DFT results

With r2SCAN meta-GGA, we obtain for Pb at the Al position (site 2 of 4) in Al₈WHf₃ (No. 160) (sublattice concentration 1/32) a density of states within about 0.4 eV of the Fermi level of 0.474 states/eV per atom.

With r2SCAN meta-GGA, we obtain for MgCd5S2Se4 (Cm) a hole mass (harmonic mean over directions) of 0.371 m_e.

With r2SCAN meta-GGA, we obtain for Bi substituting for Si (site 1 of 2) in CsSiTe3 (Cc) (1 in 8) a lattice constant a of 8.616 Å, a lattice constant b of 14.20 Å, a lattice constant c of 13.79 Å, a mean distance from the doped site to its 4 nearest neighbours of 2.940 Å and a change in volume per atom of 1.891 %.

Calculations on a freestanding sheet of MoTe₂ (No. 187) (1L nanosheet) with r2SCAN+rVV10 yield a cleavage energy of 0.34 J/m².

Calculations on ScMoO4F (C2/m) with HISS (remark: doubtful) yield a mean electron mass of 1.54 electron masses.

With MACE-MPA-0 (machine-learned potential), we obtain for Sr2GaSbP (P21/m) a lowest optical phonon at the zone centre (negative if imaginary) of 46.26 cm⁻¹.

With r2SCAN meta-GGA, we obtain for SnLaMg₂Ge(100) surface (No. 107) (6.6 Å thin film) (remark: doubtful) a density of states within about 0.2 eV of the Fermi level of 0.586 states/eV per atom.

With DFT (PBEsol), we obtain for the neutral Cl self-interstitial in RbGeVCl₆ (No. 149) (supercell of 27 atoms) a net spin moment of the cell of 5 μB and a largest spin moment on one atom of 1.573 μB.

Calculations on O at the F position in Hg₃S₂F₂ (No. 199) (25% O doping) with PBEsol+D3 yield a net spin moment of the cell of 1 μB and a largest spin moment on one atom of 0.568 μB.

Calculations on a neutral Si monovacancy (site 4 of 5) in GeSi₁₁ (No. 157) (36-atom supercell, Ge-rich conditions) with DFT-LDA (remark: doubtful: it includes the strain energy of another functional's geometry) yield a defect formation energy of 3.51 eV.

Calculations on neutral antisite Ga on the Sn sublattice (4-fold site) in Sn₃GaCu₄Sr₂ (No. 115) (supercell of 30 atoms) with DFT (PBEsol) yield a density of states within about 0.4 eV of the Fermi level of 0.425 states/eV per atom.

Calculations on Ti₂HfSe(110) surface (No. 63) (9.9 Å thin film) with rev-vdW-DF2 (remark: doubtful: it includes the strain energy of another functional's geometry) yield a surface energy of 2.13 J/m².